Calculated properties

At the r²SCAN+rVV10 level, a single H2O molecule on a free-standing h-BN monolayer with a pore formed by removing one six-membered ring and passivating each of the 6 edge atoms with one H (in the physisorbed state) shows a calculated occupied–unoccupied gap at the Brillouin-zone centre (72-atom periodic sheet) of 4.95 eV.